Calculated properties

## β-Si3N4(0001) with 6.0 NH2 and 6.0 NH per nm², band of the symmetric N-H stretch of hydrogen-bonded NH2 bonded to Si (one mode per cell) at the reacting site after the step N-H* + Ru(EtCp)(dmpd) → N-Ru(EtCp)* + Hdmpd (dmpd = 2,4-dimethylpentadienyl), 1.5 nm² cell
r2SCAN+rVV10 results
remark: such values missed their lab check in r2SCAN+rVV10; the product may have lower forms; rough for a hydrogen-bonded group
anharmonic wavenumber estimated from a Morse potential: 3248 cm^-1

## hydroxylated (101) face of α-cristobalite SiO₂ with 4.9 OH nm⁻² present as single silanols, band of the O-H stretch of weakly hydrogen-bonded OH bonded to Si (the higher in wavenumber of 2 such; one mode per cell) at the reacting site before the step O-HfI3* + H → O-HfI2* + HI (earlier: HfI4 binds at O-H and loses I as HI), cell covering 1.6 square nanometres
r2SCAN+rVV10 results
remark: such values missed their lab check in r2SCAN+rVV10; rough for a hydrogen-bonded group
anharmonic wavenumber estimated from a Morse potential: 3511 cm^-1

## (0001)-oriented α-Al₂O₃ with a hydroxylated surface (15.3 bridging OH sites/nm²), band of the O-H stretch of hydrogen-bonded OH bonded to two Al (the higher in wavenumber of 2 such; 2 modes per cell) at the reacting site after the step O-H* + MoOCl4 → O-MoOCl3* + HCl, cell covering 1.4 square nanometres
r2SCAN+rVV10 results
remark: such values missed their lab check in r2SCAN+rVV10; the product may have lower forms; rough for a hydrogen-bonded group
anharmonic wavenumber estimated from a Morse potential: 3512 cm^-1

## hydroxylated m-HfO₂(1̄11) with 2.3 terminal and 2.3 bridging OH groups per nm², band of the O-H stretch of weakly hydrogen-bonded OH bonded to two Hf (one mode per cell) at the reacting site after the step O-H* + SiH3(NSi2H6) → O-SiH3* + disilazane, cell covering 1.3 square nanometres
r2SCAN+rVV10 results
remark: such values missed their lab check in r2SCAN+rVV10; the product may have lower forms; rough for a hydrogen-bonded group
anharmonic wavenumber estimated from a Morse potential: 3392 cm^-1